Calculated properties

r2SCAN+rVV10 with HSE06 band edges run on hexagonal V₂AlC(0001) deposited on orthorhombic Cu₂CdGeS₄(010) (remark: this method failed a lab check: a barrier's change between two metals on one substrate) finished: Ec − EF at the interface = 0.835 eV, EF − Ev at the interface = 0.863 eV
r2SCAN with HSE06 band edges run on CoSi2 on SiGe(110) finished: Ec − EF at the interface = 0.724 eV, EF − Ev at the interface = 0.310 eV
r2SCAN+rVV10 with HSE06 band edges run on cubic Pt(111) deposited on orthorhombic FeAs₂(010), lattice match 4 (remark: this method failed a lab check: a barrier's change between two metals on one substrate) finished: Ec − EF at the interface = 0.401 eV, EF − Ev at the interface = 0.923 eV
r2SCAN+rVV10 with HSE06 band edges run on orthorhombic ZrGe(110) deposited on orthorhombic InI(111) (remark: this method failed a lab check: a barrier's change between two metals on one substrate) finished: Ec − EF at the interface = 0.685 eV, EF − Ev at the interface = 0.731 eV
r2SCAN with HSE06 band edges run on NbC/Ga₂AsSb(001) interface (remark: this method failed a lab check: a barrier's change between two contacts on one III–V crystal; this method failed a lab check: a barrier's change between two nitrides or other such compounds on Si or Ge) finished: Ec − EF at the interface = 0.138 eV, EF − Ev at the interface = 0.274 eV
r2SCAN+rVV10 with HSE06 band edges run on cubic Au(110) deposited on cubic Cs₂PtCl₆(110) (remark: this method failed a lab check: a barrier's change between two metals on one substrate) finished: Ec − EF at the interface = 0.552 eV, EF − Ev at the interface = 2.60 eV
r2SCAN+rVV10 with HSE06 band edges run on Fm-3m Al(100) on I-42m Cu2HgGeS4(001) (remark: this method failed a lab check: a barrier's change between two metals on one substrate) finished: Ec − EF at the interface = -0.0171 eV, EF − Ev at the interface = 1.10 eV
r2SCAN with HSE06 band edges run on NiSi/Ga₂AsSb(110) interface (remark: this method failed a lab check: a barrier's change between two contacts on one III–V crystal; this method failed a lab check: a barrier's change between two nitrides or other such compounds on Si or Ge) finished: Ec − EF at the interface = 0.0183 eV, EF − Ev at the interface = 0.393 eV
r2SCAN with HSE06 band edges run on CoSi₂/GaAs(100) interface (remark: this method failed a lab check: a barrier's change between two contacts on one III–V crystal; this method failed a lab check: a barrier's change between two nitrides or other such compounds on Si or Ge) finished: Ec − EF at the interface = 0.638 eV, EF − Ev at the interface = 0.587 eV
r2SCAN+rVV10 with HSE06 band edges run on Pm-3m Ti3AlN(100) on P42/mnm ZnSb2O6(100) (remark: this method failed a lab check: a barrier's change between two metals on one substrate) finished: Ec − EF at the interface = -0.653 eV, EF − Ev at the interface = 3.47 eV
r2SCAN+rVV10 with HSE06 band edges run on cubic Cu(111) deposited on hexagonal ZnS(0001)A (remark: this method failed a lab check: a barrier's change between two metals on one substrate) finished: Ec − EF at the interface = 1.80 eV, EF − Ev at the interface = 1.64 eV [experiment: Cu on ZnS: Schottky barrier for electrons 1.75 eV (300 K)]
r2SCAN+rVV10 with HSE06 band edges run on CuPd(110) on ZnF2(110) (rutile structure) finished: Ec − EF at the interface = 1.62 eV